When the Hf-Nb compound HfNb [P2_1/m] is calculated with PBE, the density of states within about 0.2 eV of the Fermi level is 1.376 states/eV per atom and the mean Fermi velocity is 2.829 10⁵ m/s.

We ran PBEsol on CdSn3O4 [P3m1] (on the lattice of CdZn3O4) and found that its density of states within about 0.2 eV of the Fermi level is 0.294 states/eV per atom.

When MoVP2I2 [P-6m2] is calculated with rev-vdW-DF2, the density of states within about 0.2 eV of the Fermi level is 0.893 states/eV per atom, the spin polarisation near the Fermi level is 55.97 % and the largest spin moment on one atom is 1.486 μB.

We ran PBE on the Ag-In compound Ag2In [Amm2] and found that its density of states within about 0.2 eV of the Fermi level is 0.302 states/eV per atom.

We ran LDA on TiNbAlC (titanium niobium aluminum carbide) [P-6m2] (under biaxial strain of +0.8% in the (0001) plane) and found that its density of states within about 0.2 eV of the Fermi level is 0.346 states/eV per atom, its energy relative to the unstrained cell is 2.003 meV/atom and its mean in-plane stress, positive in tension is 2.875 GPa.

We ran PBE on Hf3Zr2N5 (hafnium zirconium nitride) [C2/m] (uniaxial strain ∥ [100]: -3%) and found that its density of states within about 0.2 eV of the Fermi level is 0.319 states/eV per atom, its energy relative to the unstrained cell is 10.75 meV/atom and its uniaxial stress, positive in tension is -9.810 GPa.

When WMoP2I2 [P-6m2] is calculated with PBE, the density of states within about 0.2 eV of the Fermi level is 0.700 states/eV per atom.

We ran r2SCAN on δ-TiCu (+3.6% axial strain along [100] at fixed cross-section) and found that its density of states within about 0.2 eV of the Fermi level is 1.286 states/eV per atom, its mean Fermi velocity is 3.686 10⁵ m/s, its energy relative to the unstrained cell is 7.016 meV/atom and its uniaxial stress, positive in tension is 4.097 GPa.

We ran PW91 on HfTiC2 (hafnium titanium carbide) [R-3m] and found that its density of states within about 0.2 eV of the Fermi level is 0.148 states/eV per atom.

When rocksalt tantalum carbide is calculated with PBEsol, the density of states within about 0.2 eV of the Fermi level is 0.308 states/eV per atom, the mean Fermi velocity is 9.802 10⁵ m/s, the shear modulus (Hill average) is 225.7 GPa, the Young's modulus (Hill average) is 556.3 GPa, the elastic constant C11 is 767.9 GPa and the elastic constant C12 is 136.1 GPa. Experimentally, it has a shear modulus of 220 GPa (B1, 300 K), a Young's modulus of 560 GPa, a C11 of 550 GPa (B1, single crystal, neutron data) and a C12 of 150 GPa (B1, single crystal, neutron data).

We ran PBE on the Pt-In-Sn compound Pt3In3Sn2 [Pmm2] (biaxially strained by +1% in the (100) plane, cell otherwise fixed) (remark: doubtful) and found that its density of states within about 0.2 eV of the Fermi level is 0.413 states/eV per atom.

We ran r2SCAN on HfTaW2Si4 (hafnium tantalum tungsten silicide) [Pmmm] and found that its density of states within about 0.2 eV of the Fermi level is 0.449 states/eV per atom.